First-principles data

When an Ag_Na center (5-fold site) in Na2MnP2O7 (sodium manganese pyrophosphate) (P-1) (substituted fraction x = 1/8) is calculated with DFT-r2SCAN, the substitutional energy is 3.4 eV.